First-principles data

crystal & symmetry & system & theory & remark & result & experiment \\
\hline
c-In$_{2}$O$_{3}$ & - & -1.5% (111) biaxial strain & DD-r2SCANH & - & calculated minimum direct band gap 3.621 eV & unstrained In2O3 (Ia-3): band gap = 2.7 eV \\
Sr2PdAgP2 & P-6m2 & - & PET-OMat-S (machine-learned potential) & without LO-TO splitting & maximum zone-center phonon frequency (no LO-TO splitting) 254 1/cm & - \\